[HSE06 ΔSCF on r²SCAN+rVV10 geometries] HfO₂(001) (monoclinic, hydroxylated, bridging OH at 7.6 nm⁻²), surface O atom (bonded to 2 Hf, and to Hf of the adsorbate; 0.6 Å below the adsorbate-free surface's top heavy atom; one of 2 alike) beside the adsorbed product of the step O-H* + Hf(NMe2)4 → O-Hf(NMe2)3* + HNMe2, coverage 0.95 per nm² (remark: its lab check passed, but had no case like this; the product may have lower forms): core-level O 1s binding energy (from the vacuum level of the adsorbate-free surface, calibrated to one measured line) = 534.88 eV, core-level O 1s binding-energy shift (relative to the substrate's own line) = -0.43 eV
[r²SCAN ΔSCF on r²SCAN+rVV10 geometries] amorphous SiO2 with 2.1 OSiMe3 and 2.1 OH per nm², O atom (in O4Ru; bonded to Ru; one of 2 alike) of reacted RuO4 (turned into CH3O4Ru (with CH3 from the slab, on Si)), coverage 0.69 per nm² (remark: its lab check passed, but had no case like this; one small patch, and a learned potential made the glass; the surface is metastable, as it has a lower form; other products may be lower): core-level O 1s binding energy (from the vacuum level of the adsorbate-free surface, calibrated to one measured line) = 536.50 eV, core-level O 1s binding-energy shift (relative to the substrate's own line) = -1.08 eV, initial-state part of the O 1s shift (relative to the substrate's own line) = 0.70 eV, final-state (screening) part of the O 1s shift (relative to the substrate's own line) = -1.78 eV
[HSE06 ΔSCF on r²SCAN+rVV10 geometries] hydroxylated α-Al₂O₃(0001) (15.3 bridging OH/nm²), surface O atom (bonded to H and Al, and to Mo of the adsorbate; donating an H bond to O; 0.5 Å above the adsorbate-free surface's top heavy atom) beside intact adsorbed MoF6, coverage 0.73 per nm² (remark: its lab check passed, but had no case like this; a bond of the surface opens; less sure, as electrons probably drifted into a level that the hole pulls down): core-level O 1s binding energy (from the vacuum level of the adsorbate-free surface, calibrated to one measured line) = 536.40 eV, core-level O 1s binding-energy shift (relative to the substrate's own line) = 2.24 eV